| formula | space group | theory | result |
|---|---|---|---|
| platinum telluride (PtTe) | Cmcm | r2SCAN | enthalpy of formation -0.3 eV atom⁻¹ |
| C20H16N4O16Yb2 | P-1 | r²SCAN+rVV10 | valence band effective density of states N_v at 300 K 3.8e+20 cm^-3; separation of the two highest valence bands in the VBM spin channel 0.15 eV |
| Ca2CrSbO6 | P21/m | HSE06 | calculated VBM–CBM gap 3.4 eV |
| MgHfAuZn intermetallic | F-43m | r2SCAN | DOS(E_F) 0.36 per eV per atom |